Simulation summary

(010) GeSiO₄ surface [Cmmm, orthorhombic], 6.1 Å film
functional: GGA-PBEsol
surface formation energy: 0.91 J/m2

InGaSe₃ [Cc, monoclinic]
functional: DFT-LDA
remark: doubtful: it includes the strain energy of another functional's geometry
formation energy per atom: -0.50 eV atom⁻¹

(10-11) Ge₅Si surface [P-62m, hexagonal], 8.8 Å film, hydrogen-capped
functional: SevenNet-l3i5 (machine-learned potential)
excess energy per unit surface area vs. the bulk and free H₂ molecules: 0.524 J/m2

RaAgPoF [P4/nmm], (100) surface, 4.7 Å film
functional: r2SCAN meta-GGA
valence band maximum below the vacuum level: 3.75 eV

BaNiF₆, film, in (11-20) orientation,, about 11 Å thick
functional: BEEF-vdW
calculated Eg: 1.20 eV

MgBi2F12 [P-1]
functional: HSE06+D3
calculated smallest direct gap: 4.777 eV

Ga₅Al₃As₈ [P1, triclinic], neutral As_{Ga} (site 1 of 5), 32-atom cell
functional: B3LYP
remark: doubtful
calculated largest Eg near the Fermi energy: 0.711 eV

(100) La₂Ni₂In surface [P4/mbm, tetragonal], 3.8 Å film
functional: GGA-PBEsol
surface formation energy: 1.10 J/m2

InSbTe₂ [R3m, rhombohedral], As_{Te} (site 1 of 2), 1 in 14
functional: HSE06 hybrid DFT
remark: doubtful: it includes the strain energy of another functional's geometry
substitution energy: 0.68 eV

LaPd₈In₂ [P-1, triclinic]
functional: GGA-PBEsol
remark: doubtful: it relaxed to a cell whose proportions differ from the given one's by over 8%
bulk modulus B: 142 GPa

(110) LiScAuAl surface [F-43m, cubic], 4.5 Å film
functional: N12-SX
E_vac − E_CBM: 2.79 eV

NbIr₃Si₂ [P4/mmm, tetragonal]
functional: r2SCAN meta-GGA
atomic volume: 14.0 Å3/atom